First-principles data

monoclinic ZrO2 (space group P21/c), germanium-for-zirconium substitution paired with the oxygen self-interstitial, charge +1, spin 1/2, about C1 symmetry, nucleus: Zr with 8 O at 2.05 to 2.84 Å, 2.84 Å from the atom with the most spin by HSE06 (remark: the isotropic part is numerically unsure by about 3 MHz; the isotropic part lacks core polarization) -> ⁹¹Zr Fermi contact term A_iso 3.57 MHz